Calculated properties

Crystal & Space group & Case & Theory & Remark & Result \\
\hline
Ba$_{3}$As$_{2}$O$_{8}$ & No. 166 & - & r2SCAN & - & stabilisation energy of the self-trapped hole relative to the delocalised hole 0.99 eV; hole polaron level depth (ε$_{pol}$ − E$_{VBM}$) 2.82 eV \\
NiZr$_{2}$Ge$_{2}$(20-1) & No. 12 & without spin polarization & r2SCAN & - & surface energy γ 1.61 J/m2 \\
Bi$_{3}$GaNd$_{5}$(10-10) & No. 193 & - & RPBE & on (10−10), with the saddle 0.51 eV below the gas & dissociative adsorption barrier of gas-phase CO$_{2}$ (RPBE) 0.00 eV \\
ordered Mg$_{0.8}$Cd$_{0.2}$Te & No. 156 & Ag-for-Cd substitution & the study of a defect (r2SCAN+rVV10, against HSE06's band edges, with one trapped carrier's self-interaction removed) & - & ΔE$_{f}$ of the defect at midgap under optimal growth conditions for its formation 0.21 eV \\
Zn$_{2}$Li$_{2}$TeO$_{6}$ & No. 12 & - & r2SCAN & - & G 39 GPa; Young's modulus E 103 GPa \\
BiBa$_{2}$SbO$_{6}$(10-11) & No. 148 & - & r2SCAN+rVV10 & - & surface energy γ 0.96 J/m2 \\
Zr$_{8}$O$_{2}$N$_{3}$(100) & No. 12 & - & r2SCAN & - & vacuum work function 4.28 eV \\
ordered Mg$_{1.875}$Hg$_{0.125}$C & No. 216 & - & r2SCANh & - & calculated band gap in the presence of spin-orbit coupling 1.68 eV; mass per unit volume 3.41 g/cm^3; decomposition energy (negative if stable) 273 meV/atom \\
InAuMg(110) & No. 216 & - & r2SCAN & - & vacuum work function 4.04 eV \\
ZnHf$_{2}$N & No. 63 & neutral Zn vacancy, zinc-rich environment & r2SCAN & - & formation enthalpy 2.27 eV \\
CdZn3Se4 & P-43m & - & r2SCAN & - & high-frequency dielectric constant ε$_{∞}$ (r2SCAN) 6.45 \\
ZnCdGe$_{2}$Sb$_{4}$(110) & No. 82 & - & r2SCAN & - & surface energy γ 0.52 J/m2 \\
InRu$_{5}$U$_{2}$ & No. 55 & - & r2SCAN & - & volume 16.6 Å^3/atom \\
Sc4ZnAl3 & R-3m & - & r2SCAN & - & degree of current spin polarization (negative when minority-spin dominated) 0.00 %; ω$_{p}$,min over all directions 3.42 eV; highest Drude plasma frequency along any direction 3.51 eV; product of bulk resistivity and electron mean free path 19.8 10⁻¹⁶ Ω m²; best-axis resistivity scaling figure of merit ρ$_{0}$ × λ 19.4 10⁻¹⁶ Ω m²; ρ$_{0λ}$ along the worst transport axis 20.7 10⁻¹⁶ Ω m² \\
Cd$_{3}$Pd$_{2}$Ba & No. 191 & - & r2SCAN+rVV10 & - & calculated VBM–CBM gap 0.00 eV \\
Au$_{2}$Cu$_{8}$Si & No. 12 & - & r2SCAN & - & mass per unit volume 11.07 g/cm^3; decomposition energy (negative if stable) 32 meV/atom; E$_{coh}$ 3.90 eV per atom; electronic density of states at the Fermi level N(E$_{F}$) 0.31 per eV per atom \\
Ti$_{2}$Sc$_{2}$O$_{7}$ & No. 82 & - & r2SCAN+rVV10 & - & splitting between the lowest and next conduction bands at the conduction band minimum 0.20 eV; minimum splitting between the top two valence bands near the VBM 0.17 eV; m$_{h}$* along the lightest direction 1.20 mₑ; effective hole mass m$_{h}$* along the direction of largest mass 1.75 mₑ; energy separation between the VBM and the opposite-spin valence band edge 0.00 eV; vertical energy spacing from the valence band edge to the next band below 0.26 eV \\
SnGeO4 & P-421m & (302) surface & r2SCAN & - & surface energy γ 1.22 J/m2 \\
Sc11Co4In9 & Cmmm & (110) surface & the study of a molecule's splitting in DFT (r2SCAN, on a path from the gas that only a learned potential relaxed) & on (110) & ΔE‡_diss from H$_{2}$(g) (r²SCAN) 0 eV \\
Pt$_{11}$SiS$_{24}$ & No. 148 & - & rev-vdW-DF2 & - & ΔH$_{f}$ -0.44 eV per atom \\
Th2MgGa2 & P4/mbm & - & r2SCAN & - & magnetic moment per atom 0.00 μB per atom \\
Pb$_{3}$Te$_{4}$ & No. 166 & - & HSE06 & - & calculated VBM–CBM gap 0.00 eV \\
AlThGe & No. 109 & - & r2SCAN & - & ΔH$_{f}$ -0.60 eV per atom \\
AlCoMn(110) & No. 107 & - & r2SCAN & - & vacuum work function 4.61 eV \\